DFT results

CuMg20MnO24 (P2/m); r2SCAN+U; shear elastic modulus 116 GPa; E 278 GPa
ordered MgSe0.75S0.25 (P-6m2); r2SCAN+rVV10; atomic volume 20 Å³/atom
Ta2Ru3 (I4/mmm); DFT-r2SCAN; shear elastic modulus 91 GPa; E 243 GPa
Cs2RuIr7Te16 (Pm); r2SCAN+rVV10; atomic volume 27 Å³/atom